FePtNi2 (P4/mmm)
functional: DFT-LDA
electronic DOS in a window of about ±0.2 eV centered on the Fermi energy: 1.054 states/eV per atom
mean carrier speed at the Fermi energy: 2.733 10⁵ m/s
spin polarisation of the electronic states near the Fermi level: -53.12 %
maximum atom-resolved spin moment: 2.828 μB

Sr4IrRu intermetallic (P4/mmm)
functional: HSE
electronic DOS in a window of about ±0.4 eV centered on the Fermi energy: 0.555 states/eV per atom
Γ-point frequency of the computational cell's topmost phonon branch: 158.2 cm^-1

ordered Sn0.5Ge0.5 (I2_12_12_1)
functional: r²SCAN
cell volume per atom: 28.8 Å³ per atom

AuAs3O8 (C2/m)
functional: HSE
calculated band gap: 2.16 eV

cadmium sulfide CdS (C2)
functional: rVV10
cell length a: 6.975 Å
b: 4.029 Å
unit-cell edge length c: 9.628 Å
density: 5.320 g cm⁻³
avg. NN distance rNN: 2.555 Å
mean separation ⟨d⟩ between cadmium and its 2 closest neighbors: 2.555 Å
observed: CdS (greenockite, hexagonal, P63mc): density 4.82 g/cm³

O1 Se3 Si2 (C2)
functional: MACE-MPA-0+D3(BJ) (machine-learned potential)
cell volume per atom: 22.9 Å³ per atom

Cs4BaSr3Bi4 intermetallic (I-42m)
functional: GGA-PBEsol
lowest q = 0 optical phonon frequency ν_opt (minus sign if imaginary): 24.97 cm^-1

D022 MoNi3 (I4/mmm)
functional: RPA@r2SCAN
ΔHf: -0.03 eV/atom

Hg2 Pb1 S5 Se1 Zn3 (Cm)
functional: PET-MAD-S 1.6 (machine-learned potential)
cell volume per atom: 23.7 Å³ per atom

rhombohedral Al4C3, shear strain of +3.38% between the [1-100] and [0001] directions
functional: DFT-LDA
calculated minimum direct band gap: 1.988 eV

S2 Sc2 Te1 (P-3m1)
functional: r²SCAN
lowest q = 0 optical phonon frequency ν_opt (minus sign if imaginary): 76.37 cm^-1
isotropic average of the lattice thermal conductivity tensor at room temperature: 1.707 W/(m K)
lattice thermal conductivity κ⊥ (normal to c) at room temperature: 1.608 W/(m K)
c-axis κ_lat at room temperature: 1.904 W/(m K)
directionally averaged lattice thermal conductivity at room temperature without isotope scattering: 1.714 W/(m K)

Ir6SiGe (I-42m), +2.25% uniaxial strain along [001], other dimensions held
functional: GGA-PBEsol
electronic DOS in a window of about ±0.2 eV centered on the Fermi energy: 0.569 states/eV per atom
strain energy: 11.01 meV per atom
σ (uniaxial, tension positive): 10.88 GPa